Relaxed structures from a DFT study of the reaction SiH2CH3* → SiH2* + CH3* (decomposition of an adsorbed fragment; the group's CH3 moves to a surface Si atom that is two bonds from its site, and its Si atom bonds to a surface Ge atom that is two bonds from its site) at the two atoms of one dimer (Si-SiH2CH3 and Si-H) on otherwise clean Si0.5Ge0.5(001)-2×1, strained to the lattice of Si (−2.0%)

They can include metastable forms and reference structures, such as a clean host or a free molecule. Learned potentials proposed many of the starting structures, and made any amorphous part.

A slab (CGe55H38Si58), relaxed in r2SCAN+rVV10 with the first 64 atoms held:
152
Lattice="15.3748 0 0 0 15.3748 0 0 0 27.5" pbc="T T F"
H 1.922 0.803 6.033
H 5.766 0.766 6
H 9.609 0.803 6.033
H 13.453 0.766 6
H 1.922 3.04 6.033
H 9.609 3.04 6.033
H 5.766 3.078 6
H 13.453 3.078 6
H 1.922 4.647 6.033
H 5.766 4.647 6.033
H 9.609 4.61 6
H 13.453 4.61 6
H 1.922 6.884 6.033
H 5.766 6.884 6.033
H 9.609 6.922 6
H 13.453 6.922 6
H 1.922 8.453 6
H 5.766 8.453 6
H 9.609 8.453 6
H 13.453 8.491 6.033
H 13.453 10.728 6.033
H 1.922 10.765 6
H 5.766 10.765 6
H 9.609 10.765 6
H 1.922 12.335 6.033
H 5.766 12.335 6.033
H 9.609 12.297 6
H 13.453 12.335 6.033
H 1.922 14.571 6.033
H 5.766 14.571 6.033
H 9.609 14.609 6
H 13.453 14.571 6.033
Si 1.922 1.922 7.018
Ge 5.766 1.922 7.018
Si 9.609 1.922 7.018
Ge 13.453 1.922 7.018
Si 1.922 5.766 7.018
Si 5.766 5.766 7.018
Ge 9.609 5.766 7.018
Ge 13.453 5.766 7.018
Ge 1.922 9.609 7.018
Ge 5.766 9.609 7.018
Ge 9.609 9.609 7.018
Si 13.453 9.609 7.018
Si 1.922 13.453 7.018
Si 5.766 13.453 7.018
Ge 9.609 13.453 7.018
Si 13.453 13.453 7.018
Si 0 1.922 8.424
Ge 3.844 1.922 8.424
Si 7.687 1.922 8.424
Ge 11.531 1.922 8.424
Ge 0 5.766 8.424
Si 3.844 5.766 8.424
Ge 7.687 5.766 8.424
Ge 11.531 5.766 8.424
Ge 0 9.609 8.424
Si 3.844 9.609 8.424
Si 7.687 9.609 8.424
Si 11.531 9.609 8.424
Ge 0 13.453 8.424
Ge 3.844 13.453 8.424
Si 7.687 13.453 8.424
Si 11.531 13.453 8.424
Si 7.667 0 9.79
Si 15.318 0.029 9.815
Ge 7.677 3.816 9.835
Si 11.603 3.845 9.832
Ge 15.329 3.816 9.844
Si 3.894 3.868 9.788
Ge 3.825 7.688 9.818
Ge 7.659 7.714 9.842
Ge 11.543 7.719 9.843
Si 15.341 7.686 9.825
Ge 3.88 11.504 9.834
Si 7.702 11.528 9.772
Si 11.562 11.532 9.78
Si 15.365 11.533 9.815
Ge 11.546 15.343 9.864
Ge 3.833 15.373 9.873
Si 1.849 0.025 11.149
Ge 1.977 3.812 11.142
Si 1.866 7.713 11.141
Si 1.907 11.512 11.115
Si 9.625 11.524 11.086
Ge 9.665 3.807 11.173
Si 9.595 7.725 11.166
Si 9.556 15.351 11.156
Si 13.467 0.007 11.304
Ge 5.751 3.84 11.315
Si 13.443 3.834 11.314
Ge 5.733 7.698 11.334
Ge 13.475 7.714 11.327
Ge 5.84 11.526 11.291
Ge 13.47 11.544 11.277
Ge 5.789 15.364 11.318
Si 1.924 1.894 12.521
Si 9.599 1.866 12.527
Ge 1.915 5.784 12.535
Ge 9.664 5.796 12.525
Si 1.902 9.628 12.461
Si 9.647 9.643 12.462
Ge 1.909 13.444 12.497
Si 9.593 13.413 12.457
Si 13.443 1.924 12.69
Si 13.5 13.482 12.709
Ge 5.723 1.916 12.813
Ge 13.479 5.746 12.794
Ge 5.753 5.766 12.809
Ge 5.755 9.623 12.811
Si 13.481 9.642 12.751
Ge 5.795 13.432 12.815
Ge 0.046 1.873 14.039
Si 0.103 9.552 14
Si 7.845 9.608 14.004
Si 3.673 9.7 14.021
Ge 11.453 9.684 14.03
Ge 11.469 13.326 13.984
Ge 7.787 1.769 14.126
Si 3.689 1.988 14.077
Ge 11.475 2.065 14.067
Si 0.094 5.918 14.126
Ge 7.799 5.855 14.131
Si 3.748 13.27 14.083
Si 7.845 13.539 14.072
Si 0.05 13.573 14.077
Ge 3.758 5.633 14.213
Ge 11.454 5.727 14.161
Si 2.8 7.695 14.813
Si 0.955 11.567 14.785
Si 8.78 11.566 14.826
Si 0.958 3.899 14.851
Ge 2.857 15.304 14.89
Ge 10.551 15.367 14.873
Ge 8.777 3.813 14.987
Si 10.892 7.744 15.294
Si 8.5 7.794 15.345
Si 0.577 7.774 15.524
Si 11.073 3.854 15.65
Si 8.264 15.293 15.619
Ge 0.476 0.004 15.692
Ge 3.22 3.735 15.747
Ge 3.232 11.474 15.66
Ge 11.051 11.531 15.682
H 11.417 7.818 16.69
H 5.398 9.031 16.747
H 5.218 7.272 16.859
C 5.662 8.149 17.337
Si 7.523 7.959 17.462
H 8.124 9.143 18.136
H 7.875 6.742 18.246
H 5.215 8.262 18.326

A slab (CGe55H38Si58), relaxed in r2SCAN+rVV10 with the first 64 atoms held:
152
Lattice="15.3748 0 0 0 15.3748 0 0 0 27.5" pbc="T T F"
H 1.922 0.803 6.033
H 5.766 0.766 6
H 9.609 0.803 6.033
H 13.453 0.766 6
H 1.922 3.04 6.033
H 9.609 3.04 6.033
H 5.766 3.078 6
H 13.453 3.078 6
H 1.922 4.647 6.033
H 5.766 4.647 6.033
H 9.609 4.61 6
H 13.453 4.61 6
H 1.922 6.884 6.033
H 5.766 6.884 6.033
H 9.609 6.922 6
H 13.453 6.922 6
H 1.922 8.453 6
H 5.766 8.453 6
H 9.609 8.453 6
H 13.453 8.491 6.033
H 13.453 10.728 6.033
H 1.922 10.765 6
H 5.766 10.765 6
H 9.609 10.765 6
H 1.922 12.335 6.033
H 5.766 12.335 6.033
H 9.609 12.297 6
H 13.453 12.335 6.033
H 1.922 14.571 6.033
H 5.766 14.571 6.033
H 9.609 14.609 6
H 13.453 14.571 6.033
Si 1.922 1.922 7.018
Ge 5.766 1.922 7.018
Si 9.609 1.922 7.018
Ge 13.453 1.922 7.018
Si 1.922 5.766 7.018
Si 5.766 5.766 7.018
Ge 9.609 5.766 7.018
Ge 13.453 5.766 7.018
Ge 1.922 9.609 7.018
Ge 5.766 9.609 7.018
Ge 9.609 9.609 7.018
Si 13.453 9.609 7.018
Si 1.922 13.453 7.018
Si 5.766 13.453 7.018
Ge 9.609 13.453 7.018
Si 13.453 13.453 7.018
Si 0 1.922 8.424
Ge 3.844 1.922 8.424
Si 7.687 1.922 8.424
Ge 11.531 1.922 8.424
Ge 0 5.766 8.424
Si 3.844 5.766 8.424
Ge 7.687 5.766 8.424
Ge 11.531 5.766 8.424
Ge 0 9.609 8.424
Si 3.844 9.609 8.424
Si 7.687 9.609 8.424
Si 11.531 9.609 8.424
Ge 0 13.453 8.424
Ge 3.844 13.453 8.424
Si 7.687 13.453 8.424
Si 11.531 13.453 8.424
Si 7.666 0 9.79
Si 15.318 0.029 9.815
Ge 7.677 3.816 9.835
Si 11.606 3.845 9.83
Ge 15.331 3.816 9.846
Si 3.894 3.868 9.787
Ge 3.823 7.688 9.819
Ge 7.657 7.715 9.843
Ge 11.545 7.719 9.842
Si 15.343 7.686 9.826
Ge 3.878 11.504 9.835
Si 7.701 11.527 9.772
Si 11.561 11.532 9.779
Si 15.366 11.533 9.817
Ge 11.545 15.343 9.863
Ge 3.833 15.373 9.873
Si 1.848 0.026 11.147
Ge 1.98 3.815 11.145
Si 1.867 7.713 11.146
Si 1.907 11.509 11.119
Si 9.625 11.523 11.086
Ge 9.669 3.803 11.167
Si 9.596 7.727 11.163
Si 9.555 15.349 11.156
Si 13.466 0.009 11.302
Ge 5.749 3.838 11.313
Si 13.444 3.835 11.314
Ge 5.731 7.7 11.335
Ge 13.475 7.714 11.327
Ge 5.838 11.526 11.291
Ge 13.469 11.543 11.278
Ge 5.788 15.365 11.317
Si 1.926 1.894 12.521
Si 9.602 1.865 12.525
Ge 1.924 5.785 12.544
Ge 9.674 5.794 12.513
Si 1.906 9.627 12.469
Si 9.645 9.642 12.463
Ge 1.907 13.445 12.495
Si 9.592 13.411 12.458
Si 13.443 1.925 12.69
Si 13.498 13.484 12.707
Ge 5.721 1.916 12.813
Ge 13.481 5.747 12.794
Ge 5.749 5.764 12.805
Ge 5.751 9.625 12.814
Si 13.479 9.641 12.752
Ge 5.793 13.433 12.814
Ge 0.047 1.875 14.038
Si 0.101 9.552 14
Si 7.841 9.612 14.003
Si 3.675 9.704 14.037
Ge 11.449 9.681 14.032
Ge 11.469 13.326 13.982
Ge 7.788 1.768 14.121
Si 3.688 1.992 14.08
Ge 11.476 2.063 14.068
Si 0.094 5.921 14.127
Ge 7.803 5.851 14.104
Si 3.744 13.273 14.081
Si 7.843 13.537 14.072
Si 0.047 13.576 14.073
Ge 3.768 5.635 14.23
Ge 11.454 5.726 14.159
Si 0.96 3.901 14.845
Si 2.806 7.697 14.824
Si 0.947 11.57 14.782
Si 8.778 11.566 14.83
Ge 2.856 15.307 14.886
Ge 10.551 15.365 14.871
Ge 8.772 3.815 14.978
Si 10.88 7.741 15.293
Si 8.486 7.787 15.328
Si 0.579 7.775 15.523
Si 11.065 3.854 15.646
Si 8.265 15.293 15.615
Ge 0.476 0.005 15.69
Ge 3.219 11.486 15.664
Ge 11.052 11.531 15.682
Ge 3.215 3.737 15.751
H 11.4 7.81 16.691
H 5.982 8.049 17.173
Si 7.433 7.803 17.415
H 7.231 5.359 17.737
H 7.965 8.943 18.212
C 7.678 6.176 18.306
H 8.739 5.957 18.437
H 7.21 6.196 19.292

A slab (CGe55H38Si58), relaxed in r2SCAN+rVV10 with the first 64 atoms held:
152
Lattice="15.3748 0 0 0 15.3748 0 0 0 27.5" pbc="T T F"
H 1.922 0.803 6.033
H 5.766 0.766 6
H 9.609 0.803 6.033
H 13.453 0.766 6
H 1.922 3.04 6.033
H 9.609 3.04 6.033
H 5.766 3.078 6
H 13.453 3.078 6
H 1.922 4.647 6.033
H 5.766 4.647 6.033
H 9.609 4.61 6
H 13.453 4.61 6
H 1.922 6.884 6.033
H 5.766 6.884 6.033
H 9.609 6.922 6
H 13.453 6.922 6
H 1.922 8.453 6
H 5.766 8.453 6
H 9.609 8.453 6
H 13.453 8.491 6.033
H 13.453 10.728 6.033
H 1.922 10.765 6
H 5.766 10.765 6
H 9.609 10.765 6
H 1.922 12.335 6.033
H 5.766 12.335 6.033
H 9.609 12.297 6
H 13.453 12.335 6.033
H 1.922 14.571 6.033
H 5.766 14.571 6.033
H 9.609 14.609 6
H 13.453 14.571 6.033
Si 1.922 1.922 7.018
Ge 5.766 1.922 7.018
Si 9.609 1.922 7.018
Ge 13.453 1.922 7.018
Si 1.922 5.766 7.018
Si 5.766 5.766 7.018
Ge 9.609 5.766 7.018
Ge 13.453 5.766 7.018
Ge 1.922 9.609 7.018
Ge 5.766 9.609 7.018
Ge 9.609 9.609 7.018
Si 13.453 9.609 7.018
Si 1.922 13.453 7.018
Si 5.766 13.453 7.018
Ge 9.609 13.453 7.018
Si 13.453 13.453 7.018
Si 0 1.922 8.424
Ge 3.844 1.922 8.424
Si 7.687 1.922 8.424
Ge 11.531 1.922 8.424
Ge 0 5.766 8.424
Si 3.844 5.766 8.424
Ge 7.687 5.766 8.424
Ge 11.531 5.766 8.424
Ge 0 9.609 8.424
Si 3.844 9.609 8.424
Si 7.687 9.609 8.424
Si 11.531 9.609 8.424
Ge 0 13.453 8.424
Ge 3.844 13.453 8.424
Si 7.687 13.453 8.424
Si 11.531 13.453 8.424
Si 7.665 0 9.791
Si 15.318 0.029 9.814
Ge 7.676 3.816 9.835
Si 11.604 3.845 9.831
Ge 15.33 3.816 9.846
Si 3.894 3.868 9.788
Ge 3.824 7.688 9.818
Ge 7.658 7.714 9.843
Ge 11.544 7.719 9.842
Si 15.343 7.686 9.826
Ge 3.878 11.504 9.835
Si 7.701 11.528 9.772
Si 11.562 11.532 9.778
Si 15.367 11.533 9.816
Ge 11.545 15.342 9.864
Ge 3.832 15.373 9.874
Si 1.848 0.024 11.149
Ge 1.979 3.812 11.144
Si 1.867 7.713 11.145
Si 1.907 11.509 11.12
Si 9.626 11.523 11.084
Ge 9.667 3.804 11.17
Si 9.596 7.722 11.164
Si 9.554 15.347 11.157
Si 13.466 0.009 11.302
Ge 5.749 3.84 11.314
Si 13.443 3.836 11.314
Ge 5.731 7.7 11.336
Ge 13.475 7.713 11.326
Ge 5.838 11.528 11.291
Ge 13.47 11.543 11.276
Ge 5.788 15.366 11.318
Si 1.924 1.893 12.522
Si 9.6 1.864 12.525
Ge 1.919 5.784 12.541
Ge 9.666 5.792 12.522
Si 1.907 9.626 12.469
Si 9.65 9.642 12.457
Ge 1.904 13.443 12.497
Si 9.593 13.409 12.46
Si 13.442 1.925 12.688
Si 13.481 9.641 12.749
Si 13.5 13.483 12.705
Ge 5.721 1.918 12.815
Ge 13.477 5.747 12.795
Ge 5.749 5.766 12.808
Ge 5.752 9.626 12.813
Ge 5.793 13.434 12.815
Ge 0.044 1.875 14.038
Si 0.102 9.553 14
Si 7.846 9.615 13.992
Si 3.676 9.705 14.036
Ge 11.453 9.681 14.028
Ge 11.473 13.326 13.982
Ge 7.79 1.774 14.122
Si 3.688 1.996 14.082
Ge 11.475 2.064 14.065
Si 0.091 5.92 14.125
Ge 7.797 5.852 14.121
Si 3.744 13.275 14.08
Si 7.842 13.542 14.076
Si 0.045 13.574 14.078
Ge 3.762 5.636 14.224
Ge 11.451 5.726 14.164
Si 0.956 3.901 14.848
Si 2.803 7.698 14.822
Si 0.949 11.569 14.785
Si 8.781 11.569 14.822
Ge 2.853 15.31 14.883
Ge 10.556 15.365 14.872
Ge 8.774 3.817 14.989
Si 10.88 7.745 15.294
Si 8.487 7.794 15.329
Si 0.576 7.774 15.521
Si 8.269 15.298 15.616
Ge 0.473 0.006 15.691
Si 11.071 3.851 15.651
Ge 3.223 11.486 15.666
Ge 11.055 11.53 15.677
Ge 3.214 3.741 15.755
H 11.402 7.821 16.691
H 5.969 7.852 17.179
Si 7.438 7.966 17.411
H 7.476 10.434 17.633
C 7.849 9.598 18.229
H 7.857 6.816 18.259
H 8.928 9.719 18.343
H 7.39 9.662 19.217

A slab (CGe55H40Si58), relaxed in r2SCAN+rVV10 with the first 64 atoms held:
154
Lattice="15.3748 0 0 0 15.3748 0 0 0 27.5" pbc="T T F"
H 1.922 0.803 6.033
H 5.766 0.766 6
H 9.609 0.803 6.033
H 13.453 0.766 6
H 1.922 3.04 6.033
H 9.609 3.04 6.033
H 5.766 3.078 6
H 13.453 3.078 6
H 1.922 4.647 6.033
H 5.766 4.647 6.033
H 9.609 4.61 6
H 13.453 4.61 6
H 1.922 6.884 6.033
H 5.766 6.884 6.033
H 9.609 6.921 6
H 13.453 6.921 6
H 1.922 8.453 6
H 5.766 8.453 6
H 9.609 8.453 6
H 13.453 8.491 6.033
H 13.453 10.728 6.033
H 1.922 10.765 6
H 5.766 10.765 6
H 9.609 10.765 6
H 1.922 12.335 6.033
H 5.766 12.335 6.033
H 9.609 12.297 6
H 13.453 12.335 6.033
H 1.922 14.571 6.033
H 5.766 14.571 6.033
H 9.609 14.609 6
H 13.453 14.571 6.033
Si 1.922 1.922 7.018
Ge 5.766 1.922 7.018
Si 9.609 1.922 7.018
Ge 13.453 1.922 7.018
Si 1.922 5.766 7.018
Si 5.766 5.766 7.018
Ge 9.609 5.766 7.018
Ge 13.453 5.766 7.018
Ge 1.922 9.609 7.018
Ge 5.766 9.609 7.018
Ge 9.609 9.609 7.018
Si 13.453 9.609 7.018
Si 1.922 13.453 7.018
Si 5.766 13.453 7.018
Ge 9.609 13.453 7.018
Si 13.453 13.453 7.018
Si 0 1.922 8.424
Ge 3.844 1.922 8.424
Si 7.687 1.922 8.424
Ge 11.531 1.922 8.424
Ge 0 5.766 8.424
Si 3.844 5.766 8.424
Ge 7.687 5.766 8.424
Ge 11.531 5.766 8.424
Ge 0 9.609 8.424
Si 3.844 9.609 8.424
Si 7.687 9.609 8.424
Si 11.531 9.609 8.424
Ge 0 13.453 8.424
Ge 3.844 13.453 8.424
Si 7.687 13.453 8.424
Si 11.531 13.453 8.424
Si 7.678 0.004 9.798
Si 15.314 0.029 9.814
Ge 7.661 3.815 9.822
Si 11.608 3.826 9.815
Ge 15.326 3.812 9.846
Si 3.878 3.861 9.775
Ge 3.834 7.695 9.812
Ge 7.675 7.716 9.843
Ge 11.571 7.734 9.822
Si 15.365 7.689 9.815
Ge 3.876 11.499 9.84
Si 7.697 11.525 9.783
Si 11.534 11.524 9.797
Si 15.348 11.533 9.825
Ge 3.836 0.002 9.882
Ge 11.536 15.351 9.877
Si 1.844 0.026 11.149
Ge 1.975 3.813 11.144
Ge 9.661 3.75 11.122
Si 1.882 7.713 11.142
Si 9.636 7.764 11.138
Si 1.897 11.51 11.117
Si 9.6 11.501 11.134
Si 9.548 15.371 11.198
Ge 5.805 -0.001 11.326
Si 13.466 0.009 11.309
Ge 5.724 3.83 11.287
Si 13.437 3.81 11.311
Ge 5.737 7.72 11.324
Ge 13.501 7.72 11.3
Ge 5.835 11.507 11.309
Ge 13.443 11.549 11.296
Ge 9.776 5.781 12.348
Si 1.91 1.895 12.524
Ge 1.953 5.787 12.541
Si 1.901 9.627 12.464
Si 9.569 9.609 12.544
Ge 1.898 13.443 12.497
Si 9.61 13.42 12.464
Si 9.569 1.892 12.594
Si 13.404 1.915 12.714
Ge 13.54 5.746 12.74
Ge 5.747 5.765 12.74
Si 13.48 9.626 12.747
Si 13.468 13.491 12.73
Ge 5.716 1.931 12.825
Ge 5.778 13.436 12.805
Ge 5.777 9.608 12.861
Ge 7.91 5.792 13.782
Ge 0.027 1.866 14.041
Ge 11.503 5.772 14.042
Si 0.1 9.54 14.002
Ge 11.445 9.584 14.022
Si 3.672 9.699 14.025
Si 7.843 13.389 14.028
Ge 11.43 13.534 14.014
Ge 11.416 1.873 14.087
Si 3.676 1.996 14.079
Si 0.12 5.912 14.113
Si 3.738 13.272 14.081
Si 0.034 13.573 14.074
Ge 3.804 5.634 14.227
Si 7.822 9.575 14.165
Ge 7.731 2.012 14.252
Si 0.959 3.886 14.844
Si 2.815 7.689 14.813
Si 0.937 11.566 14.779
Ge 2.852 15.307 14.887
Si 8.775 15.351 14.91
Si 10.901 3.864 15.293
Si 8.441 7.549 15.307
Si 10.829 7.665 15.289
Ge 10.858 11.554 15.297
Ge 8.483 4.088 15.426
Si 8.422 11.526 15.354
Si 0.587 7.761 15.521
Ge 0.473 -0.001 15.69
Ge 3.219 3.742 15.749
Ge 3.21 11.477 15.657
Ge 11.05 15.352 15.681
H 11.492 3.88 16.664
H 11.396 7.679 16.669
H 11.451 11.56 16.717
H 6.173 5.859 16.791
Si 7.662 5.9 16.87
H 6.617 11.634 17.061
C 7.708 11.605 17.095
H 8.064 12.494 17.619
H 8.01 10.725 17.667
H 8.052 5.943 18.309

A slab (CGe55H38Si58), relaxed in r2SCAN+rVV10 with the first 64 atoms held:
152
Lattice="15.3748 0 0 0 15.3748 0 0 0 27.5" pbc="T T F"
H 1.922 0.803 6.033
H 5.766 0.766 6
H 9.609 0.803 6.033
H 13.453 0.766 6
H 1.922 3.04 6.033
H 9.609 3.04 6.033
H 5.766 3.078 6
H 13.453 3.078 6
H 1.922 4.647 6.033
H 5.766 4.647 6.033
H 9.609 4.61 6
H 13.453 4.61 6
H 1.922 6.884 6.033
H 5.766 6.884 6.033
H 9.609 6.921 6
H 13.453 6.921 6
H 1.922 8.453 6
H 5.766 8.453 6
H 9.609 8.453 6
H 13.453 8.491 6.033
H 13.453 10.728 6.033
H 1.922 10.765 6
H 5.766 10.765 6
H 9.609 10.765 6
H 1.922 12.335 6.033
H 5.766 12.335 6.033
H 9.609 12.297 6
H 13.453 12.335 6.033
H 1.922 14.571 6.033
H 5.766 14.571 6.033
H 9.609 14.609 6
H 13.453 14.571 6.033
Si 1.922 1.922 7.018
Ge 5.766 1.922 7.018
Si 9.609 1.922 7.018
Ge 13.453 1.922 7.018
Si 1.922 5.766 7.018
Si 5.766 5.766 7.018
Ge 9.609 5.766 7.018
Ge 13.453 5.766 7.018
Ge 1.922 9.609 7.018
Ge 5.766 9.609 7.018
Ge 9.609 9.609 7.018
Si 13.453 9.609 7.018
Si 1.922 13.453 7.018
Si 5.766 13.453 7.018
Ge 9.609 13.453 7.018
Si 13.453 13.453 7.018
Si 0 1.922 8.424
Ge 3.844 1.922 8.424
Si 7.687 1.922 8.424
Ge 11.531 1.922 8.424
Ge 0 5.766 8.424
Si 3.844 5.766 8.424
Ge 7.687 5.766 8.424
Ge 11.531 5.766 8.424
Ge 0 9.609 8.424
Si 3.844 9.609 8.424
Si 7.687 9.609 8.424
Si 11.531 9.609 8.424
Ge 0 13.453 8.424
Ge 3.844 13.453 8.424
Si 7.687 13.453 8.424
Si 11.531 13.453 8.424
Si 7.679 0.004 9.798
Si 15.315 0.03 9.813
Ge 7.662 3.815 9.825
Si 11.609 3.826 9.816
Ge 15.326 3.812 9.846
Si 3.879 3.861 9.775
Ge 3.831 7.695 9.809
Ge 7.672 7.717 9.841
Ge 11.568 7.735 9.823
Si 15.364 7.688 9.814
Ge 3.878 11.499 9.841
Si 7.698 11.525 9.786
Si 11.534 11.524 9.798
Si 15.348 11.533 9.824
Ge 3.836 0.003 9.88
Ge 11.533 15.351 9.879
Si 1.844 0.026 11.148
Ge 9.663 3.748 11.127
Ge 1.976 3.813 11.144
Si 1.881 7.713 11.141
Si 9.633 7.768 11.138
Si 1.898 11.51 11.116
Si 9.602 11.5 11.139
Si 9.548 15.369 11.204
Ge 5.804 0 11.323
Si 13.467 0.009 11.306
Ge 5.725 3.83 11.288
Si 13.438 3.81 11.311
Ge 5.733 7.721 11.32
Ge 13.5 7.717 11.298
Ge 5.836 11.507 11.311
Ge 13.443 11.548 11.294
Ge 9.774 5.783 12.346
Si 1.911 1.895 12.524
Ge 1.953 5.787 12.539
Si 1.9 9.627 12.464
Ge 1.898 13.443 12.495
Si 9.606 13.414 12.474
Si 9.567 1.894 12.603
Si 9.564 9.613 12.551
Si 13.41 1.915 12.712
Ge 13.541 5.745 12.74
Ge 5.745 5.768 12.739
Si 13.482 9.623 12.744
Si 13.472 13.49 12.726
Ge 5.716 1.929 12.825
Ge 5.776 13.44 12.803
Ge 5.775 9.605 12.861
Ge 7.907 5.799 13.78
Ge 0.029 1.863 14.042
Ge 11.508 5.769 14.047
Si 0.099 9.537 14.002
Ge 11.454 9.579 14.023
Si 3.671 9.7 14.024
Si 7.836 13.388 14.033
Ge 11.442 13.534 14.015
Ge 11.428 1.869 14.09
Si 3.677 1.998 14.079
Si 0.121 5.91 14.112
Si 3.737 13.274 14.079
Si 0.036 13.571 14.072
Ge 3.803 5.637 14.225
Si 7.815 9.573 14.169
Ge 7.726 2.012 14.259
Si 0.958 3.885 14.844
Si 2.812 7.691 14.811
Si 0.935 11.563 14.779
Ge 2.851 15.309 14.885
Si 8.773 15.35 14.905
Si 10.899 3.861 15.283
Si 8.442 7.55 15.309
Si 10.83 7.663 15.289
Ge 10.856 11.55 15.301
Ge 8.486 4.091 15.426
Si 8.409 11.524 15.357
Si 0.585 7.759 15.522
Ge 3.219 3.744 15.748
Ge 3.21 11.479 15.655
Ge 11.049 15.35 15.677
Ge 0.472 15.371 15.69
H 11.397 7.68 16.669
H 6.167 5.858 16.767
Si 7.656 5.899 16.866
H 6.604 11.637 17.065
C 7.695 11.604 17.097
H 8.056 12.491 17.62
H 7.997 10.723 17.667
H 8.026 5.942 18.31

A slab (CGe55H38Si58), relaxed in r2SCAN+rVV10 with the first 64 atoms held:
152
Lattice="15.3748 0 0 0 15.3748 0 0 0 27.5" pbc="T T F"
H 1.922 0.803 6.033
H 5.766 0.766 6
H 9.609 0.803 6.033
H 13.453 0.766 6
H 1.922 3.04 6.033
H 9.609 3.04 6.033
H 5.766 3.078 6
H 13.453 3.078 6
H 1.922 4.647 6.033
H 5.766 4.647 6.033
H 9.609 4.61 6
H 13.453 4.61 6
H 1.922 6.884 6.033
H 5.766 6.884 6.033
H 9.609 6.921 6
H 13.453 6.921 6
H 1.922 8.453 6
H 5.766 8.453 6
H 9.609 8.453 6
H 13.453 8.491 6.033
H 13.453 10.728 6.033
H 1.922 10.765 6
H 5.766 10.765 6
H 9.609 10.765 6
H 1.922 12.335 6.033
H 5.766 12.335 6.033
H 9.609 12.297 6
H 13.453 12.335 6.033
H 1.922 14.571 6.033
H 5.766 14.571 6.033
H 9.609 14.609 6
H 13.453 14.571 6.033
Si 1.922 1.922 7.018
Ge 5.766 1.922 7.018
Si 9.609 1.922 7.018
Ge 13.453 1.922 7.018
Si 1.922 5.766 7.018
Si 5.766 5.766 7.018
Ge 9.609 5.766 7.018
Ge 13.453 5.766 7.018
Ge 1.922 9.609 7.018
Ge 5.766 9.609 7.018
Ge 9.609 9.609 7.018
Si 13.453 9.609 7.018
Si 1.922 13.453 7.018
Si 5.766 13.453 7.018
Ge 9.609 13.453 7.018
Si 13.453 13.453 7.018
Si 0 1.922 8.424
Ge 3.844 1.922 8.424
Si 7.687 1.922 8.424
Ge 11.531 1.922 8.424
Ge 0 5.766 8.424
Si 3.844 5.766 8.424
Ge 7.687 5.766 8.424
Ge 11.531 5.766 8.424
Ge 0 9.609 8.424
Si 3.844 9.609 8.424
Si 7.687 9.609 8.424
Si 11.531 9.609 8.424
Ge 0 13.453 8.424
Ge 3.844 13.453 8.424
Si 7.687 13.453 8.424
Si 11.531 13.453 8.424
Si 15.309 0.027 9.818
Ge 7.655 3.818 9.836
Si 11.547 3.846 9.837
Ge 15.3 3.817 9.848
Si 3.882 3.877 9.806
Ge 3.88 7.683 9.806
Ge 7.697 7.71 9.847
Ge 11.572 7.704 9.814
Si 15.371 7.689 9.807
Ge 3.865 11.502 9.833
Si 7.696 11.533 9.76
Si 11.554 11.549 9.761
Si 15.356 11.533 9.829
Si 7.68 15.373 9.796
Ge 11.533 15.335 9.879
Ge 3.843 15.37 9.892
Si 1.91 7.728 11.098
Si 1.9 11.505 11.142
Si 9.624 11.577 11.056
Si 1.839 0.03 11.154
Ge 1.939 3.81 11.16
Ge 9.617 3.824 11.213
Si 9.66 7.699 11.152
Si 9.547 15.323 11.197
Ge 5.742 3.849 11.335
Si 13.394 3.803 11.296
Ge 5.774 7.678 11.344
Ge 13.505 7.726 11.282
Ge 5.827 11.535 11.266
Ge 13.443 11.58 11.269
Ge 5.815 15.357 11.338
Si 13.464 15.365 11.315
Si 9.741 9.66 12.33
Si 9.589 1.861 12.531
Ge 1.989 5.835 12.508
Si 2.011 9.59 12.479
Ge 1.895 13.448 12.513
Si 9.575 13.397 12.536
Si 1.913 1.892 12.556
Ge 9.562 5.819 12.599
Si 13.407 1.914 12.694
Ge 13.417 5.747 12.713
Si 13.43 9.648 12.688
Ge 5.749 1.912 12.824
Ge 5.805 9.636 12.764
Ge 5.823 13.415 12.833
Si 13.412 13.484 12.76
Ge 5.825 5.76 12.857
Si 7.964 9.634 13.756
Si 0.054 9.668 13.91
Si 0.034 5.744 14.032
Si 3.768 9.68 14.049
Ge 11.446 9.771 14.001
Ge 0.003 1.818 14.068
Ge 11.442 1.822 14.064
Si 3.708 2.001 14.087
Si 3.758 13.302 14.07
Ge 11.386 13.41 14.083
Si 0.007 13.557 14.08
Ge 7.807 1.962 14.157
Ge 3.776 5.704 14.159
Ge 11.468 5.865 14.18
Si 7.822 13.257 14.187
Ge 7.808 5.773 14.314
Si 1.036 3.797 14.824
Si 0.944 7.724 14.753
Si 1.037 11.604 14.77
Si 10.531 3.837 14.887
Ge 2.868 15.322 14.904
Si 8.749 15.28 14.904
Si 3.268 7.744 15.288
Si 8.409 7.938 15.303
Si 10.804 7.87 15.284
Si 8.573 11.292 15.303
Ge 3.29 11.494 15.633
Ge 3.273 3.796 15.705
Ge 11.045 11.534 15.711
Ge 0.479 15.336 15.703
Ge 11.028 15.321 15.681
Ge 8.3 3.805 15.819
H 6.097 9.669 16.554
H 11.382 7.911 16.659
Si 7.581 9.672 16.754
C 3.624 7.77 17.132
H 4.699 7.657 17.286
H 3.118 6.944 17.634
H 3.312 8.713 17.585
H 7.826 9.644 18.225
